Computed values

dipolar dissociation (DD) channel e⁻ + SiFCl$_2$ → F⁻ + [SiCl$_2$]⁺ + e⁻ (gas phase)
functional: PBE0-D3(BJ)//ωB97X-D3(BJ)
remark: not checked against measurements
thermochemical threshold energy at 0 K: 10.87 eV

gas-phase ion-pair process e⁻ + GeCl(NH$_2$)$_2$ → GeCl(NH$_2$)⁺ + NH$_2$⁻ + e⁻
functional: ωB97M-V//ωB97X-D3(BJ)
remark: not checked against measurements
thermochemical threshold energy at 0 K: 10.22 eV